Computed values

Q: What does HSE06 give for Mg₄RhZn (P4/mmm)?
A: The calculated bandgap energy is 0.00 eV.